Calculated properties

Within r2SCAN, monoclinic Y4GaScN6 [C2/m] is found to have an electron band mass of 0.30 m_e.

A neutral Zn vacancy in LaAgZn2 [Fm-3m] (32-atom cell, from the pure elements) was studied in PET-OMat-S (machine-learned potential), where its ΔEf equals 0.50 eV.

Nb-site vanadium in cubic FeNbF6 [Fm-3m] (substituted fraction x = 1/4) was studied in PBEsol, where its near-Fermi-level density of states (DOS, window half-width ≈ 0.4 eV) equals 0.602 states/eV per atom, its spin polarization around the Fermi energy equals -55.40 %, its net spin magnetization integrated over the cell equals 15.54 Bohr magnetons and its maximum local spin moment equals 3.565 Bohr magnetons.

Within r2SCAN+SOC, a (3 1 1)-oriented L12 TiPt3 surface (thickness t = 5.9 Å) is found to have a near-Fermi-level density of states (DOS, window half-width ≈ 0.2 eV) of 0.742 states/eV per atom.

a (1 1 0)-oriented tetragonal V2Ir3Al surface [P4/mmm] (thickness t = 3.9 Å) was studied in r2SCAN, where its vacuum work function equals 4.86 eV.

tetragonal HgZnSe2 [I-42d] was studied in HSE06, where its theoretical lowest direct bandgap equals 0.937 eV.

Within vdW-DF-cx, Ir_Ta in rhombohedral Ba2LaTaO6 [R-3] (substituted fraction x = 1/4) (remark: doubtful: it includes the strain energy of another functional's geometry) is found to have a substitution energy E_sub of 8.24 eV.

Within r2SCAN+D3(BJ), the (010) surface of HgZn3Te4 [Cm] (10.9 Å film) is found to have a theoretical lowest direct bandgap of 1.645 eV.

rhombohedral La6Ir2CoAu [R3] was studied in HISS, where its near-Fermi-level density of states (DOS, window half-width ≈ 0.4 eV) equals 0.626 states/eV per atom.

Within DD-r2SCANH, Ca_Ni in 2H-BaNiO3 [P6_3/mmc] (substituted fraction x = 1/6) is found to have a net spin magnetization integrated over the cell of 2 Bohr magnetons and a maximum local spin moment of 0.244 Bohr magnetons.

Within LDA, Ag_Fe in tetragonal K2FeGeTe4 [I-42m] (substituted fraction x = 1/4) is found to have a net spin magnetization integrated over the cell of 13 Bohr magnetons and a maximum local spin moment of 3.374 Bohr magnetons.

A nanosheet of Sn2TeSe6 was studied in LDA, where its E_vac − E_CBM equals 5.29 eV.